Calculated properties

We ran transition-state theory on RPBE with r2SCAN+rVV10's prefactor on a Ti adatom on Nb(100) (remark: the same calculation in r2SCAN+rVV10 missed its lab check on barriers; functionals disagree on its spin) and found that its jump rate per path along the easiest diffusion direction at 25 °C is 9900 s⁻¹, its jump rate per path along the easiest diffusion direction at 100 °C is 550000 s⁻¹, its jump rate per path along the easiest diffusion direction at 250 °C is 5.3e+07 s⁻¹ and its jump rate per path along the easiest diffusion direction at 400 °C is 6.7e+08 s⁻¹.
We ran LAK on r2SCAN geometries on an O atom (bonded to 2 In, 1 Ga and 1 Zn; 3.68 Å from the defect) at an O vacancy holding two H (charge +2; as one H on metal and a hydroxyl; the missing O was bonded to 2 In and 2 Ga; nearest metals Ga at 1.7 Å, In at 2.3 Å, In at 2.4 Å, Ga at 2.6 Å and In at 3.5 Å) in amorphous In-Ga-Zn-O (In:Ga:Zn = 3:2:1) (remark: such values missed their lab check; a learned potential made the glass) and found that its ¹⁷O quadrupolar coupling constant C_Q is -2.07 MHz.
We ran r2SCAN+rVV10 on polar Pca2₁ ZrO₂ containing Eu on 6.25% of cation sites together with compensating O-site vacancies on 1.56% of O sites (σ = 0, Zr₃₀Eu₂O₆₃ SQS (one configuration), homogeneous P reversal through P4_2/nmc) (remark: not checked against measurements) and found that its polarization reversal barrier is 28.3 meV per formula unit, its reaction energy of polarization switching, E_final − E_initial, without dopant rearrangement is 17.4 meV per formula unit and its ferroelectric polarization P_s along c, half of the total reversal 2P_s is 47.3 μC/cm2.
When Pd at the Ti position in rutile TiO₂ (in the q = 0 charge state) is calculated with r²SCAN, the O Bader charge averaged over 6 atoms located 2.0 Å from the center of the defect is -1.03 e, the Ti Bader charge averaged over 2 atoms located 3.0 Å from the center of the defect is 2.34 e, the O Bader charge averaged over 4 atoms located 3.5 Å from the center of the defect is -1.17 e, the O Bader charge averaged over 3 atoms located 3.6 Å from the center of the defect is -1.17 e and the Ti Bader charge averaged over 2 atoms located 3.6 Å from the center of the defect is 2.33 e.
We ran rev-vdW-DF2 on CH₂C(O)CHCCH on Al/Ir-terminated IrAl(110) with 11.7 preadsorbed Al atoms/nm² (A = 1.02 nm²) (remark: the surface itself rearranges) and found that its minimum adsorbate–surface C–Al distance is 2.02 Å, its minimum adsorbate–surface O–Al distance is 1.87 Å, its max. C-C bond length (adsorbate) is 1.45 Å and its internal C-O bond length of the adsorbate is 1.40 Å.
We ran harmonic transition-state theory on rev-vdW-DF2 on the reaction ScCp2Cl* → Sc(cyclo[CCHCHCHCH])CpCl* + H* on Al/Sc-terminated Al3Sc(111) precovered with 5.4 C2H5 per nm² (A = 2.03 nm²) (remark: this method missed its lab check on clean surfaces' barriers; the barrier may be too high, as the path starts above the reactants' lowest state; may be too fast, as any rise to the separated fragments isn't counted) and found that its log₁₀ of the forward rate constant k_f (s⁻¹) at 200 °C is -7.8, its log₁₀ of the forward rate constant k_f (s⁻¹) at 300 °C is -4.3, its log₁₀ of the forward rate constant k_f (s⁻¹) at 400 °C is -1.7 and its decadic logarithm of the reactive sticking coefficient at 300 °C in the absence of blocking by the layer is -16.4.
We ran binary-encounter-Bethe (BEB) theory on G0W0 levels//ωB97X-D3(BJ) on gaseous RuH(iPr-amd)(CO)2 (name: dicarbonyl(N,N'-diisopropylacetamidinato)hydridoruthenium) (remark: not checked against measurements) and found that its electron-impact ionization rate constant (Maxwellian EEDF, T_e = 2 eV) is 1.3e-15 m³/s, its electron-impact ionization rate constant (Maxwellian EEDF, T_e = 3 eV) is 9.1e-15 m³/s, its electron-impact ionization rate constant (Maxwellian EEDF, T_e = 5 eV) is 5.5e-14 m³/s and its electron-impact ionization rate constant (Maxwellian EEDF, T_e = 10 eV) is 2.8e-13 m³/s.
We ran PBE0-D3(BJ)/SMD//B3LYP-D4 on the Ti(OH)₃-NHTi(OH)₃ + H₂O₂ reaction (aq, Ti–N cleavage, O–O retained, cluster model of oxidized Ti nitride surface) (3 additional explicit water molecules, 1 M etchant, pathway in which the metal first binds the incoming group) (remark: this method missed its lab check; includes the metal's uptake of water; the metal may hold too few waters; forms with a further bridge, which can be much lower, were left out) and found that its ΔG(separated reactants → TS4) at 25 °C (H transfer with Ti–N bond breaking) is -24.7 kJ/mol and its Gibbs free energy of the product complex relative to the separated reactants at 25 °C is -112.7 kJ/mol.
When O at the N position in 2H-AlN (net magnetization 1 μB (q = 0), 0 μB (q = -1)) is calculated with HISS (remark: one charge is never the lowest (negative U); such values missed their lab check), the vertical optical transition energy for electron ionization at q = -1 is 2.63 eV and the vertical PL energy, valence band hole captured by the defect at q = -1 is 3.99 eV.
We ran CCSD(T)//ωB97X-D3(BJ) on the gas-phase dissociation LaEt2(OH) → LaEt(OH) + C2H5 (remark: not checked against measurements) and found that its energy required to break the bond at T = 0 K is 2.52 eV.
When Li at the Hf position in HfB₂ (P6/mmm) is calculated with RPBE on r2SCAN geometries (remark: not checked against measurements; may not be converged with the cell's size), the defect formation energy of dissolved Li, chemical potentials fixed by bulk Li and bulk Hf is 2.44 eV.
We ran HSE06+D3(BJ)//r2SCAN+rVV10 on a 2-atom Sn cluster on monolayer MoSe2 (lowest form found, unreacted with the surface) (remark: the same calculation in r2SCAN+rVV10 missed its lab check) and found that its island binding energy per atom with respect to well-separated adatoms (> 0 if bound) is 0.82 eV, its adatom detachment energy (one atom, final state an isolated adatom) is 1.63 eV and its mean adsorption energy per atom relative to free atoms (positive = exothermic) is 2.14 eV.
When Tc at the Al position in corundum (Al₂O₃) (charge +3, spin 1/2, about C1 symmetry, nucleus: O with 1 Tc at 1.85 Å and 3 Al at 1.93 to 2.13 Å, 1.85 Å from the atom with the most spin) is calculated with HSE06 (remark: the sign means little, as η is near 1), the quadrupolar coupling constant χ of oxygen-17 is 3.42 MHz and the asymmetry of the EFG tensor is 0.92.
When the aqueous cleavage of the Hf-N bond of Hf(NH2)3-NHHf(NH2)3 (a cluster model of a nitrogen-rich nitride of Hf) by HF2⁻ (3 further explicit waters, etchant at 1 mol/L, a path on which the metal first binds the new group) is calculated with r2SCAN-D4/SMD//B3LYP-D4 (remark: this method missed its lab check; includes the metal's uptake of water; the metal may hold too few waters; forms with a further bridge, which can be much lower, were left out), the Gibbs free energy change from the isolated reactants to the second transition state (hydrogen transfer) at 25 °C is -388.8 kJ/mol and the relative Gibbs energy of the third transition state (Hf-F bond formation, 25 °C, separated reactants = 0) is -361.6 kJ/mol.
When Cd at the Al position in CuAl₂ (I4/mcm) (Δμ_i ≤ 0 and vacancy E_f ≥ 0 as the only bounds on the rich limits, no limits from other compounds) is calculated with r²SCAN (remark: not checked against measurements), the solution energy of Cd under Cu-rich conditions, relative to bulk Cd is 0.54 eV and the solution energy of Cd under Al-rich conditions, relative to bulk Cd is 0.78 eV.
When the reaction MoCp(CO)2(NO)* → MoCp(CO)2* + NO* on Mo(321) precovered with 1.8 (Cp) per nm² (A = 1.67 nm²) is calculated with rev-vdW-DF2 (remark: the saddle has no imaginary mode on a rigid slab), the Mo-N bond length in the transition state (breaking bond) is 3.02 Å, the net adsorbate charge at the transition state from Bader analysis is -3.63 e and the ZPE correction to the forward barrier is -0.01 eV.
We ran r2SCAN on HSE06 geometries on a defect pair of La at the Zr position and C at the O position in baddeleyite (ZrO₂) (charge 0, spin 1/2, on the O site with 4 Zr at a mean 2.21 Å, about C1 symmetry, nucleus: O with 4 Zr at 2.20 to 2.24 Å, 2.72 Å from the atom with the most spin) (remark: in a test radical the isotropic part was over 25% off the all-electron value) and found that its isotropic ¹⁷O HFCC is -5.35 MHz and its uniaxial hyperfine constant b of the oxygen-17 nucleus (A∥ = a + 2b) is -2.37 MHz.
We ran r²SCAN on an W atom inserted into amorphous Si₂N₂O (averaged over cells with only the lowest-energy site of each counted) (remark: not checked against measurements; a learned potential made the glass; the guest binds to a flaw of the glass in some cells; inside a band) and found that its transition level ε(3+/2+) measured from the VBM is -0.31 eV.
When the reaction O-H* + InCl3 → O-InCl2* + HCl (first ligand exchange) on hydroxylated ZnO(0001) (wurtzite) with 5.6 μ-OH per nm² (simulation cell of area 1.08 nm²) is calculated with r2SCAN+rVV10 (remark: the polar slab has an unscreened field), the ΔE_ZPE of reaction, separated products minus separated reactants is -0.10 eV.
We ran optB88-vdW//rev-vdW-DF2 on SiCl2N(C(CH3)(NCH(CH3)2))(CH(CH3)2) adsorbed on Ni/Si-terminated NiSi(010) (axes b < a < c) (remark: the same calculation in rev-vdW-DF2 missed its lab check) and found that its formation energy with respect to gaseous CH₄, NH₃, SiH₄, HCl and H₂ is 2.16 eV.
We ran r²SCAN on unsaturated three-coordinated C with three C back-bonds close to the interface of SiO₂ on diamond(111) (0.9 Å into the diamond from interface 1) (remark: one site in one model; the same calculation in HSE06 failed its lab check on Si and SiC) and found that its effective correlation energy U_eff at charge state 0 is 3.06 eV.
We ran HSE06 on r2SCAN geometries on an O atom (bonded to 1 Ga and 2 Zn; 2.97 Å from the defect) at an O vacancy (charge +2; the missing O was bonded to 1 Ga and 2 Zn; nearest metals Zn at 2.4 Å, Zn at 2.5 Å, Ga at 3.0 Å, Zn at 3.1 Å and Ga at 3.3 Å) in amorphous In-Ga-Zn-O (In:Ga:Zn = 1:1:2) (remark: such values missed their lab check; a learned potential made the glass) and found that its ¹⁷O quadrupolar coupling constant C_Q is 4.76 MHz.
When a surface O atom (bonded to Ta; accepting an H bond from N; 0.4 Å below the adsorbate-free surface's top heavy atom) beside the adsorbed product of the step O-Zr(NMe2)3* + H2O → O-Zr(NMe2)2(OH)* + HNMe2 (earlier: Zr(NMe2)4 binds at O-H and loses NMe2 as HNMe2) on amorphous Ta₂O₅ with a surface OH density of 4.7 nm⁻² (0.79 nm⁻² coverage) is calculated with r2SCAN ΔSCF on r2SCAN+rVV10 geometries (remark: its lab check passed, but had no case like this; one small patch, and a learned potential made the glass; the surface is metastable, as it has a lower form; one NMe2 had taken a further hydrogen beforehand, which the equation doesn't show; the product may have lower forms), the O 1s binding energy (referenced to the vacuum level of the adsorbate-free surface, calibrated to one measured line) is 534.37 eV, the oxygen 1s core-electron binding energy shift (ΔCEBE) from the same level in the substrate is -0.87 eV, the initial-state term of ΔE_B(O 1s) relative to the substrate line is -0.89 eV and the O 1s XPS shift due to final-state effects, measured from the substrate's own peak is 0.02 eV.
When an In atom (bonded to 5 O; 3.70 Å from the defect) at an O vacancy holding one H (charge +1; as H on metal; the missing O was bonded to 3 In and 1 Ga; nearest metals Ga at 1.9 Å, In at 2.3 Å, In at 2.5 Å, In at 2.8 Å and In at 3.5 Å) in amorphous In-Ga-Zn oxide (In:Ga:Zn = 10:1:1) is calculated with HSE06 on r2SCAN geometries (remark: such values missed their lab check, which had only other elements; a learned potential made the glass), the QCC C_Q for In-115 is 190 MHz.